Simulation summary

Compound	Space group	Theory	Result
Na<sub>3</sub>Si<sub>17</sub>	Fd-3m	DFT (r2SCAN)	atomic volume 19.9 Å³ per atom
ScPaV<sub>2</sub>O<sub>8</sub>	I-4	hybrid DFT (HSE06)	computed band gap E<sub>g</sub> 2.18 eV
La3AuGa3Ge2	P-62m	DFT (r2SCAN)	atomic volume 23.3 Å³ per atom
chalcopyrite-type CuPN<sub>2</sub>	-	r2SCAN+SOC	valence-band spin splitting Δ<sub>v</sub> 4 meV; conduction band spin-splitting energy 0.00 meV; conduction-band spin-splitting coefficient α 0.08 eV Å
In<sub>10</sub>SnS<sub>14</sub>	Pm	DFT (r2SCAN)	energy offset between the first and second valence bands 0.08 eV
MgIrIn	Fddd	DFT (r2SCAN)	formation enthalpy -0.35 eV atom⁻¹
Co<sub>5</sub>Ni	C2/m	DFT (r2SCAN)	average QTAIM atomic volume of Co 10.7 Å3; average QTAIM atomic volume of Ni 11.0 Å3
CuNbS2	P63/mmc	r2SCAN shifted to the HSE06 gap	n<sub>∞</sub> 3.59; high-frequency relative permittivity 12.9; n at 589 nm 4.18; long-wavelength refractive-index anisotropy 0.475; optical birefringence at 589 nm 0.321; direct absorption onset at α = 1 μm⁻¹ 1.37 eV